With DFT-r2SCAN, we obtain for Nb-site Pb (5-fold site) in γ-Nb4N3 (No. 139) (sublattice concentration 1/20) a ΔE_sub of 5.6 eV. With DFT-r2SCAN, we obtain for Mo-site Mn in tetragonal Ta3Mo2 (No. 139) (sublattice concentration 1/10) a ΔE_sub of 0.4 eV. Calculations on Co-site Ni in tetragonal YCo2SiP (No. 107) (sublattice concentration 1/10) with DFT (LDA) (remark: doubtful: it includes the strain energy of another functional's geometry) yield a ΔE_sub of 0.1 eV. With SevenNet-l3i5 (machine-learned potential), we obtain for Sn substituting for Zn in Mg3Y3AgCuZn (P3) (1 in 6) a ΔE_sub of -0.9 eV. Calculations on Ru substituting for Mo in MoP2 (Cmc21) (1 in 12) with r2SCAN+D3(BJ)-ATM yield a ΔE_sub of 0.8 eV. Calculations on P substituting for Ge (site 1 of 3) in Si8C5Ge3 (Cm) (1 in 6) with BEEF-vdW (remark: doubtful: it includes the strain energy of another functional's geometry) yield a ΔE_sub of -0.7 eV. With DFT-r2SCAN, we obtain for W substituting for I (site 2 of 4) in NaAuI4O12 (P1) (1 in 8) (remark: doubtful: two programs disagree under PBEsol) a ΔE_sub of -6.0 eV. Calculations on As-site Ge in hexagonal Ta4C2SbAs (No. 187) (sublattice concentration 1/4) with optB88-vdW (remark: doubtful: it includes the strain energy of another functional's geometry) yield a ΔE_sub of 0.5 eV. Calculations on Nb substituting for Ta in TaFeGe (P63mc) (1 in 12) with DFT-PBEsol yield a ΔE_sub of -0.1 eV. Calculations on As substituting for Si in LiAlSi (F-43m) (1 in 16) with r2SCAN+SOC yield a ΔE_sub of -0.4 eV. Calculations on Y-site Sr (site 3 of 3) in tetragonal MgY3Ag4 (No. 123) (sublattice concentration 1/12) with DFT-PBEsol yield a ΔE_sub of 0.5 eV. Calculations on Nb-site vanadium in ilmenite-type LiNbO3 (No. 148) (sublattice concentration 1/8) with N12 (remark: doubtful: it includes the strain energy of another functional's geometry) yield a ΔE_sub of 1.5 eV. With rVV10, we obtain for Sn-site In (site 2 of 2) in trigonal Sn3Ge2Se10 (No. 164) (sublattice concentration 1/9) a ΔE_sub of 0.1 eV. Calculations on Au-site Ag in cubic CaLaAuZn (No. 216) (sublattice concentration 1/8) with DFT-PBEsol yield a ΔE_sub of 1.0 eV. Calculations on Sn-site Pb (next to 1 Ge and 3 Si) in triclinic Si8Ge3Sn5 (No. 1) (sublattice concentration 1/10) with r2SCAN-L (remark: doubtful: it includes the strain energy of another functional's geometry) yield a ΔE_sub of 0.7 eV. With BEEF-vdW, we obtain for Ta-site Mo in tetragonal Ta4AlSi (No. 97) (sublattice concentration 1/16) (remark: doubtful: it includes the strain energy of another functional's geometry) a ΔE_sub of 0.4 eV. With PET-OMAD-S (machine-learned potential), we obtain for Ge-site Sb (site 1 of 5) in monoclinic Ge5Si7 (No. 6) (sublattice concentration 1/10) a ΔE_sub of 0.8 eV. With DFT-HSE06, we obtain for Al-site Zn in trigonal LuAuAl (No. 157) (sublattice concentration 1/9) (remark: doubtful: it includes the strain energy of another functional's geometry) a ΔE_sub of 0.5 eV. Calculations on Se-site As in monoclinic Cu2HgSnSeTe3 (No. 8) (sublattice concentration 1/4) with DFT-r2SCAN yield a ΔE_sub of 0.8 eV. With SOGGA11, we obtain for S-site As (next to 2 Ca and 4 Sn) in orthorhombic CaSn3S4 (No. 65) (sublattice concentration 1/16) (remark: doubtful: it includes the strain energy of another functional's geometry) a ΔE_sub of 1.4 eV. Calculations on Ba-site K in trigonal BaMgAu2Al2 (No. 164) (sublattice concentration 1/9) with MS-B86bl (remark: doubtful: it includes the strain energy of another functional's geometry) yield a ΔE_sub of 1.4 eV. Calculations on Rb-site Ba in orthorhombic Rb2Pt3Se4 (No. 69) (sublattice concentration 1/8) with AM05 (remark: doubtful: it includes the strain energy of another functional's geometry) yield a ΔE_sub of -0.5 eV. With DFT-r2SCAN, we obtain for Mn-site Pt (11-fold site) in hexagonal Mn2Ge (No. 194) (sublattice concentration 1/24) a ΔE_sub of -0.5 eV. Calculations on In-site Mg (site 4 of 4) in triclinic In2SiO5 (No. 2) (sublattice concentration 1/8) with DFT-r2SCAN yield a ΔE_sub of -0.1 eV.